Simulation summary

With r2SCAN+U, we obtain for Mn2 O6 Si1 (Pnnm) a volume of 8.8 Å³/atom.